Computed values

O vacancy with 2 N in place of 2 O beside it near the interface of amorphous Al2O3 on β-Ga2O3(-201), distance from interface 1 into the amorphous Al2O3: 1.1 Å | HSE06 hybrid DFT (remark: one site in one model; the defect moves or rebonds away from this site) | integrated spin density in charge state 0: 0.00 Bohr magnetons
N on O's site near the interface of SiO2 on the polar faces of GaN, 2.6 Å into the amorphous SiO2 from interface 2, the N face, (000-1), of GaN against SiO2, at a site bonded to 2 Si | HSE06 hybrid DFT (remark: one site in one model) | integrated spin density in charge state -1: 0.00 Bohr magnetons | distance from the N atom to its nearest bonded neighbor, Si, in the -1 charge state: 1.700 Å | atomic charge of N in the intrinsic atomic orbital basis, charge state -1: -1.10 e
an O vacancy with added N near the interface of SiO2 on Si(001) (model 2), 0.8 Å into the Si from interface 1 | HSE06 hybrid DFT (remark: one site in one model) | integrated spin density in charge state -1: 0.00 Bohr magnetons | distance from the N atom to its nearest bonded neighbor, Si, in the -1 charge state: 1.628 Å | atomic charge of N in the intrinsic atomic orbital basis, charge state -1: -1.15 e
interstitial O near the interface of amorphous Al2O3 on amorphous InGaZnO4, 1.5 Å into the amorphous InGaZnO4 from interface 2, bonded to 1 In + 2 O at charge +2, bonded to 1 Al + 1 Ga + 1 In + 1 Zn at charge -2 | HSE06 hybrid DFT (remark: one site in one model) | integrated spin density in charge state +2: 0.00 Bohr magnetons | shortest bond distance from the O atom, to a neighboring O, charge state +2: 1.377 Å | atomic charge of O in the intrinsic atomic orbital basis, charge state +2: -0.01 e
single Si vacancy in the near-interface region of Si2N2O on (001)-oriented Si, site with 4 bonded Si neighbours, 5.2 Å into Si from interface 1 | HSE06 hybrid DFT (remark: one site in one model) | integrated spin density in charge state +2: 0.00 Bohr magnetons | nearest Si–Si spacing across the vacancy for q = +2: 2.83 Å
Ge on Si's site near the interface of HfO2/SiO2 on Si(001), 0.7 Å into the amorphous SiO2 from interface 2, the first interface of SiO2 with HfO2, at a site bonded to 4 O | HSE06 hybrid DFT (remark: one site in one model) | integrated spin density in charge state 0: 0.00 Bohr magnetons | distance from the Ge atom to its nearest bonded neighbor, O, in the 0 charge state: 1.715 Å | atomic charge of Ge in the intrinsic atomic orbital basis, charge state 0: 1.62 e
near-interface O vacancy in a-SiO2/β-Ga2O3(-201), 1.0 Å into β-Ga2O3 from interface 1, site bonded to 3 Ga | HSE06 hybrid DFT (remark: one site in one model) | integrated spin density in charge state 0: 0.00 Bohr magnetons | nearest Ga–Ga spacing across the vacancy for q = 0: 2.44 Å
an S vacancy with added 2 H near the interface of amorphous HfO2 on monolayer WS2, 1.5 Å into the monolayer WS2 from interface 1 | HSE06+D3(BJ) (remark: one site in one model) | integrated spin density in charge state -2: 0.00 Bohr magnetons
V_Si near the SiO2/Si0.75Ge0.25(110) interface (Si0.75Ge0.25 pseudomorphic to Si), z = 6.7 Å into Si0.75Ge0.25, with z = 0 at interface 1, site surrounded by 2 Ge and 2 Si nearest neighbours | HSE06 hybrid DFT (remark: one site in one model) | integrated spin density in charge state -2: 0.00 Bohr magnetons | minimum Si-Ge distance across the vacancy (q = -2): 2.87 Å
V_N + H near the Si3N4/Si(001) interface, distance from interface 1 into the amorphous Si3N4: 3.7 Å | HSE06 hybrid DFT (remark: one site in one model) | integrated spin density in charge state 0: 0.00 Bohr magnetons | distance from the H atom to its nearest bonded neighbor, Si, in the 0 charge state: 1.460 Å | atomic charge of H in the intrinsic atomic orbital basis, charge state 0: -0.20 e
interstitial C near the interface of nitrided SiO2 on 4H-SiC(11-20), 0.9 Å into the 4H-SiC from interface 2, bonded to 1 O at charge +2, bonded to 1 N + 3 Si at charge -2 | HSE06 hybrid DFT (remark: one site in one model) | integrated spin density in charge state -1: 1 Bohr magnetons | distance from the C atom to its nearest bonded neighbor, N, in the -1 charge state: 1.359 Å | atomic charge of C in the intrinsic atomic orbital basis, charge state -1: -0.62 e | Hirshfeld spin moment of the C atom carrying the most spin, charge state -1: 0.39 Bohr magnetons
Si-site Zn near the a-SiO2/a-InGaZnO4 interface, 4-coordinated site (all O) in amorphous SiO2, 0.5 Å away from interface 2 | HSE06 hybrid DFT (remark: one site in one model) | integrated spin density in charge state -1: 1 Bohr magnetons | distance from the Zn atom to its nearest bonded neighbor, O, in the -1 charge state: 1.826 Å | atomic charge of Zn in the intrinsic atomic orbital basis, charge state -1: 1.53 e | Hirshfeld spin moment of the O atom carrying the most spin, charge state -1: 0.85 Bohr magnetons
freestanding 1T-HfSe2 monolayer with one Pt adatom | HSE06 hybrid DFT (remark: such sites, shapes and spins missed their lab check) | μ_spin, net, at charge -1: 1 Bohr magnetons | shortest Pt–Se interatomic distance at charge -1: 2.46 Å | height of platinum above the surface atomic plane of the 2D layer (charge state -1): 0.29 Å | Bader net charge on platinum in charge state -1: -0.58 e | μ_spin, net, at charge -2: 0.0 Bohr magnetons | shortest Pt–Se interatomic distance at charge -2: 2.49 Å
Hf-site Zn near the a-HfO2/a-InGaZn4O7 interface, 7-coordinated site (all O) in amorphous HfO2, 2.5 Å away from interface 1 | HSE06 hybrid DFT (remark: one site in one model) | integrated spin density in charge state -2: 0.00 Bohr magnetons | distance from the Zn atom to its nearest bonded neighbor, O, in the -2 charge state: 1.908 Å | atomic charge of Zn in the intrinsic atomic orbital basis, charge state -2: 1.51 e
an N dangling bond (backed by three Ga) with Se in place of the N near the interface of Al2SiO5 on GaN(0001), 1.2 Å into the GaN from interface 2, the N face, (000-1), of GaN against Al2SiO5 | HSE06 hybrid DFT (remark: one site in one model) | integrated spin density in charge state +1: 1 Bohr magnetons | distance from the Se atom to its nearest bonded neighbor, Ga, in the +1 charge state: 2.322 Å | atomic charge of Se in the intrinsic atomic orbital basis, charge state +1: -0.01 e | Hirshfeld spin moment of the N atom carrying the most spin, charge state +1: 0.72 Bohr magnetons
H_i near the a-Al2O3/a-Si3N4 interface, 2.3 Å inside a-Si3N4 from interface 2, coordinated by 1 N (q = +1) or by 1 Al and 1 Si (q = -1) | HSE06 hybrid DFT (remark: one site in one model; the H stays a proton, with its electrons on the stack's own atoms) | integrated spin density in charge state 0: 1 Bohr magnetons | distance from the H atom to its nearest bonded neighbor, N, in the 0 charge state: 1.052 Å | atomic charge of H in the intrinsic atomic orbital basis, charge state 0: 0.26 e | Hirshfeld spin moment of the Si atom carrying the most spin, charge state 0: 0.36 Bohr magnetons
one F atom on freestanding h-BN monolayer with a 4-atom nanopore (one B and its 3 nearest neighbours missing), at the landing position | rev-vdW-DF2 on r2SCAN+rVV10 geometries (remark: bonds of the sheet break open) | total magnetic moment: 1 Bohr magnetons
missing aluminum atom near the interface of Al0.5Ga0.5N coherently grown on GaN(0001), 1.0 Å into Al0.5Ga0.5N from interface 2, the N-polarity (000-1) surface of GaN adjoining Al0.5Ga0.5N, 4 N first neighbours | HSE06 hybrid DFT (remark: one site in one model) | integrated spin density in charge state -1: 2 Bohr magnetons | nearest N–N spacing across the vacancy for q = -1: 3.45 Å | Hirshfeld spin moment of the N atom carrying the most spin, charge state -1: 0.73 Bohr magnetons
V_O with 2 Y on 2 neighbouring Hf sites near the m-HfO2(001)/a-SiO2 interface, at a depth of 0.2 Å in monoclinic HfO2 from interface 1 | HSE06 hybrid DFT (remark: one site in one model; the defect moves or rebonds away from this site) | integrated spin density in charge state +2: 0.00 Bohr magnetons
H atom at an interstitial site inside a suspended 1T-ZrSe2 monolayer | HSE06 hybrid DFT (remark: the same atoms are lower as another defect; such sites, shapes and spins missed their lab check) | μ_spin, net, at charge +1: 0.0 Bohr magnetons | shortest H–Se interatomic distance at charge +1: 1.51 Å | Bader net charge on hydrogen in charge state +1: -0.19 e | μ_spin, net, at charge -1: 0.0 Bohr magnetons | shortest H–Zr interatomic distance at charge -1: 2.07 Å | Bader net charge on hydrogen in charge state -1: -0.49 e
O-deficient site (V_O) with 2 H added, close to the a-Al2O3/a-SiO2 interface, distance from interface 1 into the amorphous SiO2: 1.7 Å | HSE06 hybrid DFT (remark: one site in one model) | integrated spin density in charge state +1: 1 Bohr magnetons | Hirshfeld spin moment of the Si atom carrying the most spin, charge state +1: 0.40 Bohr magnetons
O vacancy near the interface of m-ZrO2(001) on a-SiO2, m-ZrO2, 3.5 Å from interface 2, 3×Zr coordination | HSE06 hybrid DFT (remark: one site in one model; the defect moves or rebonds away from this site) | integrated spin density in charge state +2: 0.00 Bohr magnetons | nearest Zr–Zr spacing across the vacancy for q = +2: 3.23 Å
Hf-site Zn near the a-HfO2/a-In3GaZn2O8 interface, 7-coordinated site (all O) in amorphous HfO2, 2.5 Å away from interface 2 | HSE06 hybrid DFT (remark: one site in one model) | integrated spin density in charge state 0: 0.00 Bohr magnetons | distance from the Zn atom to its nearest bonded neighbor, O, in the 0 charge state: 1.952 Å | atomic charge of Zn in the intrinsic atomic orbital basis, charge state 0: 1.52 e
V_N with O added near the fully strained Al0.25Ga0.75N/GaN(0001) interface, 1.0 Å into the Al0.25Ga0.75N from interface 1, the Ga face, (0001), of GaN against Al0.25Ga0.75N | HSE06 hybrid DFT (remark: one site in one model) | integrated spin density in charge state +1: 0.00 Bohr magnetons | distance from the O atom to its nearest bonded neighbor, Ga, in the +1 charge state: 2.027 Å | atomic charge of O in the intrinsic atomic orbital basis, charge state +1: -0.70 e
interstitial H near the interface of Al2O3 on cation-terminated In0.5Ga0.5As(001), 7.3 Å into the In0.5Ga0.5As from interface 1, the upper cation-terminated (001) face of In0.5Ga0.5As against Al2O3, bonded to 1 As at charge +1, bonded to 1 Ga at charge -1 | HSE06 hybrid DFT (remark: one site in one model) | integrated spin density in charge state 0: 1 Bohr magnetons | distance from the H atom to its nearest bonded neighbor, As, in the 0 charge state: 1.703 Å | atomic charge of H in the intrinsic atomic orbital basis, charge state 0: -0.06 e | Hirshfeld spin moment of the As atom carrying the most spin, charge state 0: 0.31 Bohr magnetons
Si interstitial defect near the interface between SiO2 and the underlying Si3N4, 1.8 Å into the amorphous SiO2 from interface 1, bonded to 1 N + 2 O + 1 Si at charge +2, bonded to 2 O + 2 Si at charge 0 | HSE06 hybrid DFT (remark: one site in one model) | integrated spin density in charge state +1: 1 Bohr magnetons | distance from the Si atom to its nearest bonded neighbor, O, in the +1 charge state: 1.606 Å | atomic charge of Si in the intrinsic atomic orbital basis, charge state +1: 0.80 e | Hirshfeld spin moment of the Si atom carrying the most spin, charge state +1: 0.55 Bohr magnetons
H interstitial close to the Ge(001)/HfO2 interface, interface 1 (upper (001) face of Ge, against HfO2), 7.0 Å deep in Ge, 2 bonded Ge neighbours when charged +1, 1 when charged -1 | HSE06 hybrid DFT (remark: one site in one model) | integrated spin density in charge state -1: 0.00 Bohr magnetons | distance from the H atom to its nearest bonded neighbor, Ge, in the -1 charge state: 1.660 Å | atomic charge of H in the intrinsic atomic orbital basis, charge state -1: -0.18 e
hydrogen at an interstitial site near the junction of orthorhombic-phase Hf0.5Zr0.5O2(100) and amorphous Al2O3, 5.4 Å deep in the amorphous Al2O3 measured from interface #2, number of bonds: 1 to O for charge +1 e, 2 to Al for charge -1 e | HSE06 hybrid DFT (remark: one site in one model) | integrated spin density in charge state 0: 1 Bohr magnetons | atomic charge of H in the intrinsic atomic orbital basis, charge state 0: 0.08 e | Hirshfeld spin moment of the H atom carrying the most spin, charge state 0: 0.48 Bohr magnetons
V_Ga near the HfO2/GaN(0001) interface, GaN (0001) Ga-face against HfO2, interface 1, 3.5 Å into GaN, site bonded to 4 N | HSE06 hybrid DFT (remark: one site in one model; the defect moves or rebonds away from this site) | integrated spin density in charge state +3: 0.00 Bohr magnetons | nearest N–N spacing across the vacancy for q = +3: 1.31 Å
Ga vacancy with added 2 H near the interface of Si3N4 on the polar faces of Al0.25Ga0.75N, 3.2 Å from interface 1 on the Al0.25Ga0.75N side, metal-face Al0.25Ga0.75N(0001) in contact with Si3N4 | HSE06 hybrid DFT (remark: one site in one model) | integrated spin density in charge state +2: 1 Bohr magnetons | Hirshfeld spin moment of the N atom carrying the most spin, charge state +2: 0.73 Bohr magnetons
interstitial H near the interface of SiO2 on relaxed Si0.25Ge0.75(001), 1.8 Å into the Si0.25Ge0.75 from interface 2, bonded to 1 Ge + 1 Si at charge +1, bonded to 1 Si at charge -1 | HSE06 hybrid DFT (remark: one site in one model) | integrated spin density in charge state -1: 0.00 Bohr magnetons | distance from the H atom to its nearest bonded neighbor, Si, in the -1 charge state: 1.503 Å | atomic charge of H in the intrinsic atomic orbital basis, charge state -1: -0.16 e
one N atom on free-standing graphene with a divacancy whose 4 rim atoms are replaced by O, at the transition state for passing through | r2SCAN+rVV10 (remark: bonds of the sheet break open; the spin state depends on the k-mesh) | total magnetic moment: 0.00 Bohr magnetons